First-principles data

Sn2Se2S [Cmc21, No. 36]
functional: r2SCAN+rVV10
remark: elastically unstable
C11: 58.5 GPa
C12: 36.9 GPa
C13: 37.7 GPa
C22: 55.3 GPa
C23: 44.4 GPa
C33: 117 GPa

MnPt4CuGa2 [P4/mmm, No. 123]
functional: r2SCAN
remark: elastically unstable
C11: 306 GPa
C12: 119 GPa
C13: 152 GPa
C33: 336 GPa
C44: 71.3 GPa
C66: -13.9 GPa

MoN2F5 [Immm, No. 71]
functional: r2SCAN+U+rVV10
C44: 1.6 GPa
C55: 9.6 GPa
C66: 6.3 GPa

Sc8AsP3Te4 [R-3m, No. 166]
functional: r2SCAN
C11: 154 GPa
C12: 40.1 GPa
C13: 51.8 GPa
C33: 144 GPa
C44: 64.2 GPa
C14: -15.8 GPa